{"compound": "TlSc₃B", "space_group": "Pm3̄m", "method": "DFT-r2SCAN", "strongest Raman line efficiency [×10⁻⁹ per cm per sr]": 0, "total Raman efficiency [×10⁻⁹ per cm per sr]": 0}
{"compound": "antiperovskite AlDy₃C", "method": "DFT-r2SCAN", "strongest Raman line efficiency [×10⁻⁹ per cm per sr]": 0, "total Raman efficiency [×10⁻⁹ per cm per sr]": 0}
{"compound": "antiperovskite InTi₃C", "space_group": "Pm3̄m", "method": "DFT-r2SCAN", "strongest Raman line efficiency [×10⁻⁹ per cm per sr]": 0, "total Raman efficiency [×10⁻⁹ per cm per sr]": 0}
{"compound": "Ta2CN", "space_group": "P4/mmm", "method": "DFT-r2SCAN", "strongest Raman line efficiency [×10⁻⁹ per cm per sr]": 0, "total Raman efficiency [×10⁻⁹ per cm per sr]": 0}
{"compound": "GaLa₃", "space_group": "Pm3̄m", "method": "DFT-r2SCAN", "strongest Raman line efficiency [×10⁻⁹ per cm per sr]": 0, "total Raman efficiency [×10⁻⁹ per cm per sr]": 0}
{"compound": "CsCl-type ZnEr", "method": "DFT-r2SCAN", "strongest Raman line efficiency [×10⁻⁹ per cm per sr]": 0, "total Raman efficiency [×10⁻⁹ per cm per sr]": 0}
{"compound": "CeP (cerium phosphide)", "space_group": "Fm3̄m", "method": "r2SCAN+rVV10", "strongest Raman line efficiency [×10⁻⁹ per cm per sr]": 0, "total Raman efficiency [×10⁻⁹ per cm per sr]": 0}